Calculated properties

Formula  Symmetry  Method  Result
CaMg2Rh  Pnma  DFT-r2SCAN  ε2^inter(3 eV) 7.7; ε2^inter(5 eV) 3.2
In3Pt2Ba3  Cmcm  DFT-r2SCAN  ε2^inter(0.5 eV) 66; ε2^inter(0.75 eV) 38; ε2^inter(1 eV) 22; ε2^inter(1.25 eV) 18; ε2^inter(1.5 eV) 15; ε2^inter(2 eV) 10
CdAuLa  P-62m  DFT-r2SCAN  ε2^inter(0.5 eV) 67; ε2^inter(0.75 eV) 41; ε2^inter(1 eV) 25; ε2^inter(1.25 eV) 21; ε2^inter(1.5 eV) 27; ε2^inter(2 eV) 17
Sn2Mg5Ba  Immm  DFT-r2SCAN  ε2^inter(0.5 eV) 21; ε2^inter(0.75 eV) 24; ε2^inter(1 eV) 28; ε2^inter(1.25 eV) 23; ε2^inter(1.5 eV) 27; ε2^inter(2 eV) 30
Ni4Ba3Ge4  Immm  DFT-r2SCAN  ε2^inter(3 eV) 7.0; ε2^inter(5 eV) 6.0
Mo5V6Nb  Cmmm  DFT-r2SCAN  ε2^inter(0.5 eV) 68; ε2^inter(0.75 eV) 36; ε2^inter(1 eV) 29; ε2^inter(1.25 eV) 26; ε2^inter(1.5 eV) 28; ε2^inter(2 eV) 28
In4Au3PdLa2  P-4m2  DFT-r2SCAN  ε2^inter(0.5 eV) 69; ε2^inter(0.75 eV) 33; ε2^inter(1 eV) 27; ε2^inter(1.25 eV) 20; ε2^inter(1.5 eV) 20; ε2^inter(2 eV) 13
Bi2Sc4PSe  P2/m  DFT-r2SCAN  ε2^inter(0.5 eV) 9.5; ε2^inter(0.75 eV) 9.8; ε2^inter(1 eV) 11; ε2^inter(1.25 eV) 12; ε2^inter(1.5 eV) 12; ε2^inter(2 eV) 12
CoSnGe  F-43m  DFT-r2SCAN  ε2^inter(3 eV) 8.9; ε2^inter(5 eV) 10
RuWSc2C3  Cm  DFT-r2SCAN  ε2^inter(0.5 eV) 41; ε2^inter(0.75 eV) 37; ε2^inter(1 eV) 33; ε2^inter(1.25 eV) 30; ε2^inter(1.5 eV) 25; ε2^inter(2 eV) 19
Rh3La2Sb2  I2_13  DFT-r2SCAN  ε2^inter(3 eV) 12; ε2^inter(5 eV) 8.3
Al2IrLi  Fm-3m  DFT-r2SCAN  ε2^inter(0.5 eV) 37; ε2^inter(0.75 eV) 30; ε2^inter(1 eV) 20; ε2^inter(1.25 eV) 11; ε2^inter(1.5 eV) 6.3; ε2^inter(2 eV) 3.4